{"formula": "NbSi2", "sg": "P6222", "case": "Co diffusion via vacancies, substitutional on the Si site, paired with V_Si", "xc": "r2SCAN meta-GGA", "remark": "not checked against measurements; activation energies built on it missed their lab check", "migration barrier (along [001]) [eV]": 0.84, "upper bound on the migration barrier (in all three dimensions) [eV]": 1.25, "top of the highest hop in which the guest moves (above the lowest guest-vacancy pair) [eV]": 0.84}
{"formula": "ScAl", "sg": "Pm-3m", "case": "Cu diffusion via vacancies, substitutional on the Sc site, paired with V_Sc", "xc": "PBEsol on r2SCAN geometries", "remark": "not checked against measurements; the whole cell distorts, so it may depend on the cell's size; an upper bound; activation energies built on it missed their lab check", "migration barrier (in all three dimensions) [eV]": 1.73, "top of the highest hop in which the guest moves (above the lowest guest-vacancy pair) [eV]": 1.10}
{"formula": "Nb4N3", "sg": "I4/mmm", "case": "Mn migration by the vacancy mechanism, on Nb's site, paired with a vacancy of Nb", "xc": "optB86b-vdW on r2SCAN geometries", "remark": "not checked against measurements; activation energies built on it missed their lab check", "migration barrier (within the (001) plane) [eV]": 3.17, "upper bound on the migration barrier (in all three dimensions) [eV]": 3.52, "top of the highest hop in which the guest moves (above the lowest guest-vacancy pair) [eV]": 1.04}
{"formula": "Mo2C", "sg": "Pbcn", "case": "Mg interstitial migration, b > c > a", "xc": "RPBE on r2SCAN geometries", "remark": "not checked against measurements", "migration barrier (along [001]) [eV]": 0.77, "migration barrier (in all three dimensions) [eV]": 1.72, "solution energy at the highest saddle (against bulk Mg) [eV]": 6.46}
{"formula": "diffusion of the pair of substitutional C and a vacancy on Si sites along the Σ11 (113)[1-10] symmetric tilt grain boundary in fluorite NiSi2", "xc": "r2SCAN meta-GGA", "remark": "not checked against measurements; the defect's lowest form includes an antisite, and might come apart", "migration barrier (along [1-10]) [eV]": 2.07, "migration barrier (along [33-2]) [eV]": 3.53, "migration barrier in the easiest direction minus the bulk's [eV]": 0.65, "migration barrier in the easiest direction minus the bulk's, plus the segregation energy [eV]": -0.97}
{"formula": "diffusion of the pair of substitutional Ag and a vacancy on Al sites in bulk Al3Sc", "xc": "r2SCAN meta-GGA", "remark": "this method missed its lab check", "migration barrier [eV]": 1.11}
{"formula": "TiSi", "sg": "Pnma", "case": "Nb diffusion via vacancies, replacing titanium, paired with a titanium vacancy, with b < c < a", "xc": "RPBE on r2SCAN geometries", "remark": "not checked against measurements; activation energies built on it missed their lab check", "migration barrier (along [010]) [eV]": 3.67, "upper bound on the migration barrier (in all three dimensions) [eV]": 4.08, "top of the highest hop in which the guest moves (above the lowest guest-vacancy pair) [eV]": 3.67}
{"formula": "HfB2", "sg": "P6/mmm", "case": "Ir interstitial migration", "xc": "PBEsol on r2SCAN geometries", "remark": "not checked against measurements", "migration barrier (within the (001) plane) [eV]": 3.88, "upper bound on the migration barrier (in all three dimensions) [eV]": 4.49, "energy of the true interstitial above the lowest form, where it takes a host atom's site [eV]": 3.57, "migration barrier as a true interstitial, never resting on a host atom's site [eV]": 0.32}
{"formula": "ZrSi2", "sg": "Cmcm", "case": "Ta diffusion via vacancies, on Zr's site, paired with a Zr vacancy, axes c < a < b", "xc": "optB86b-vdW on r2SCAN geometries", "remark": "not checked against measurements; activation energies built on it missed their lab check", "migration barrier (within the (010) plane) [eV]": 5.27, "upper bound on the migration barrier (in all three dimensions) [eV]": 5.96, "top of the highest hop in which the guest moves (above the lowest guest-vacancy pair) [eV]": 5.27}
{"formula": "ZrC", "sg": "Fm-3m", "case": "Hf diffusion via vacancies, substitutional on the Zr site, paired with V_Zr", "xc": "optB86b-vdW on r2SCAN geometries", "remark": "not checked against measurements; a lower resting form isn't counted; a lower path may be missing; activation energies built on it missed their lab check", "migration barrier (in all three dimensions) [eV]": 4.88, "top of the highest hop in which the guest moves (above the lowest guest-vacancy pair) [eV]": 4.85}
{"formula": "diffusion of the interstitial F along the (211) twin boundary in θ-CuAl2", "xc": "DFT (PBEsol)", "remark": "not checked against measurements", "migration barrier (along [01-1]) [eV]": 1.35, "migration barrier (in the plane, perpendicular to [01-1]) [eV]": 1.35, "migration barrier in the easiest direction minus the bulk's [eV]": 1.11, "migration barrier in the easiest direction minus the bulk's, plus the segregation energy [eV]": 0.69}
{"formula": "RhSi", "sg": "Pnma", "case": "Pd diffusion via vacancies, substitutional on the Si site, paired with a Si vacancy, b < a < c setting", "xc": "RPBE on r2SCAN geometries", "remark": "not checked against measurements; activation energies built on it missed their lab check", "migration barrier (along [010]) [eV]": 0.62, "upper bound on the migration barrier (in all three dimensions) [eV]": 1.75, "top of the highest hop in which the guest moves (above the lowest guest-vacancy pair) [eV]": 0.02}
{"formula": "Ta", "sg": "Im-3m", "case": "Bi diffusion via vacancies, substitutional on the Ta site, paired with V_Ta", "xc": "optB86b-vdW on r2SCAN geometries", "remark": "not checked against measurements", "migration barrier (in all three dimensions) [eV]": 1.10, "top of the highest hop in which the guest moves (above the lowest guest-vacancy pair) [eV]": 0.40, "solute-vacancy binding energy (positive if they attract) [eV]": 0.68}
{"formula": "cubic CaF2", "case": "diffusion of Ca-site In via Ca vacancies, path: the lowest for long-range travel, charge -1", "xc": "r2SCAN meta-GGA", "remark": "not checked against measurements", "migration barrier [eV]": 2.48, "migration volume (positive if pressure raises the barrier) [Å³]": 18.0, "slope of the migration barrier with tensile biaxial strain in the (001) plane (minimum over orientations) [meV/%]": -193, "slope of the migration barrier with tensile biaxial strain in the (001) plane (maximum over orientations) [meV/%]": -75, "slope of the migration barrier with tensile strain under uniaxial stress along [110] (minimum over orientations) [meV/%]": -77, "slope of the migration barrier with tensile strain under uniaxial stress along [110] (maximum over orientations) [meV/%]": 37}
{"formula": "TaSi2", "sg": "P6222", "case": "Sn migration by the interstitial mechanism", "xc": "PBEsol on r2SCAN geometries", "remark": "not checked against measurements", "migration barrier (along [001]) [eV]": 2.26, "upper bound on the migration barrier (in all three dimensions) [eV]": 2.73, "solution energy at the highest saddle (against bulk Sn) [eV]": 7.84}
{"formula": "diffusion of the interstitial O in bulk NiAl", "xc": "DFT (PBEsol)", "remark": "the same calculation in r2SCAN missed its lab check", "migration barrier [eV]": 0.15}
{"formula": "NbN", "sg": "P-6m2", "case": "Pd diffusion via vacancies, substitutional on the N site, paired with V_N", "xc": "optB86b-vdW on r2SCAN geometries", "remark": "not checked against measurements; an upper bound; activation energies built on it missed their lab check", "migration barrier (within the (001) plane) [eV]": 3.02, "upper bound on the migration barrier (in all three dimensions) [eV]": 4.29, "top of the highest hop in which the guest moves (above the lowest guest-vacancy pair) [eV]": 1.05}
{"formula": "Ni2Al3", "sg": "P-3m1", "case": "Ti migration by the vacancy mechanism, on Ni's site, paired with a vacancy of Ni", "xc": "PBEsol on r2SCAN geometries", "remark": "not checked against measurements; an upper bound; activation energies built on it missed their lab check", "migration barrier (within the (001) plane) [eV]": 2.37, "upper bound on the migration barrier (in all three dimensions) [eV]": 2.98, "top of the highest hop in which the guest moves (above the lowest guest-vacancy pair) [eV]": 2.01}
{"formula": "MoSi2", "sg": "I4/mmm", "case": "Ir interstitial migration", "xc": "r2SCAN meta-GGA", "remark": "not checked against measurements", "migration barrier (within the (001) plane) [eV]": 3.32, "upper bound on the migration barrier (in all three dimensions) [eV]": 3.90}
{"formula": "diffusion of the pair of substitutional S and a vacancy on Co sites along the Σ5 (310)[001] symmetric tilt grain boundary in fluorite CoSi2", "xc": "DFT (PBEsol)", "remark": "not checked against measurements; the defect's lowest form includes an antisite, and might come apart; a path might leave an antisite behind; a lower path may exist", "migration barrier (along [1-30]) [eV]": 4.35}
{"formula": "diffusion of the pair of substitutional S and a vacancy on Si sites along the (101) twin boundary in MnP-type NiSi", "xc": "r2SCAN meta-GGA", "remark": "not checked against measurements", "migration barrier (along [010]) [eV]": 1.18, "migration barrier (along [-101]) [eV]": 1.42, "migration barrier in the easiest direction minus the bulk's [eV]": -0.29, "migration barrier in the easiest direction minus the bulk's, plus the segregation energy [eV]": -0.47}
{"formula": "RuAl", "sg": "Pm-3m", "case": "Cr diffusion via vacancies, substitutional on the Ru site, paired with V_Ru", "xc": "r2SCAN meta-GGA", "remark": "not checked against measurements; an upper bound; activation energies built on it missed their lab check", "migration barrier (in all three dimensions) [eV]": 2.16, "top of the highest hop in which the guest moves (above the lowest guest-vacancy pair) [eV]": 1.85}
{"formula": "c-BN", "case": "Co interstitial migration, path: the lowest for long-range travel, charge +1", "xc": "r2SCAN meta-GGA", "remark": "not checked against measurements", "migration barrier [eV]": 1.48}
{"formula": "diffusion of the pair of substitutional S and a vacancy on Si sites along the coincidence interface of tetragonal MoSi2(110) with Ru(0001)", "case": "7:19 surface unit cells, twist angle 4.2°, in-plane strain in Ru of 1.6% and 1.3%", "xc": "r2SCAN meta-GGA", "remark": "this method missed its lab check; an idealized interface", "migration barrier (along [-111]) [eV]": 2.32, "migration barrier (in the plane, perpendicular to [-111]) [eV]": 2.32, "migration barrier in the easiest direction minus the bulk's [eV]": 1.17, "migration barrier in the easiest direction minus the bulk's, plus the segregation energy [eV]": 0.17}
{"formula": "Nb2N", "sg": "P-31m", "case": "Na interstitial migration", "xc": "r2SCAN meta-GGA", "remark": "not checked against measurements", "migration barrier (within the (001) plane) [eV]": 0.51, "migration barrier (in all three dimensions) [eV]": 0.99, "solution energy at the highest saddle (against bulk Na) [eV]": 8.16}
{"formula": "TiSi2", "sg": "Cmcm", "case": "Be migration by the vacancy mechanism, on Si's site, paired with a vacancy of Si, axes a < c < b", "xc": "RPBE on r2SCAN geometries", "remark": "not checked against measurements; activation energies built on it missed their lab check", "migration barrier (within the (010) plane) [eV]": 1.06, "upper bound on the migration barrier (in all three dimensions) [eV]": 1.67, "top of the highest hop in which the guest moves (above the lowest guest-vacancy pair) [eV]": 1.06}
{"formula": "Ti2AlC", "sg": "P63/mmc", "case": "Hf diffusion via vacancies, substitutional on the Al site, paired with V_Al", "xc": "r2SCAN meta-GGA", "remark": "not checked against measurements; an upper bound; activation energies built on it missed their lab check", "migration barrier (within the (001) plane) [eV]": 1.04, "top of the highest hop in which the guest moves (above the lowest guest-vacancy pair) [eV]": 0.81}
{"formula": "α-Al2O3", "sg": "R-3c", "case": "C migration by the interstitial mechanism, path: the lowest for long-range travel, charge +4", "xc": "r2SCAN meta-GGA", "remark": "depends on the cell's size; not checked against measurements", "migration barrier [eV]": 3.63}
{"formula": "OsAl", "sg": "Pm-3m", "case": "Sc diffusion via vacancies, starting from Sc_Os + V_Os, lowest-energy pair with Sc moved to the Al site", "xc": "PBEsol on r2SCAN geometries", "remark": "not checked against measurements; an upper bound; activation energies built on it missed their lab check", "migration barrier (in all three dimensions) [eV]": 2.97, "top of the highest hop in which the guest moves (above the lowest guest-vacancy pair) [eV]": 1.66}
{"formula": "sinoite (Si2N2O)", "case": "C interstitial migration, path: the lowest for long-range travel along one line, charge -2", "xc": "HSE06 hybrid DFT", "remark": "not checked against measurements", "migration barrier [eV]": 2.35}
{"formula": "W", "sg": "Pm-3n", "case": "Zn migration by the vacancy mechanism, on W's site, paired with a vacancy of W", "xc": "RPBE on r2SCAN geometries", "remark": "not checked against measurements", "migration barrier (in all three dimensions) [eV]": 2.85, "top of the highest hop in which the guest moves (above the lowest guest-vacancy pair) [eV]": 1.32, "solute-vacancy binding energy (positive if they attract) [eV]": 0.21}
{"formula": "Mo3Si", "sg": "Pm-3n", "case": "Ag diffusion via vacancies, substitutional on the Mo site, paired with V_Mo", "xc": "optB86b-vdW on r2SCAN geometries", "remark": "not checked against measurements; an upper bound; activation energies built on it missed their lab check", "migration barrier (along [010]) [eV]": 3.22, "upper bound on the migration barrier (in all three dimensions) [eV]": 3.49, "top of the highest hop in which the guest moves (above the lowest guest-vacancy pair) [eV]": 1.80}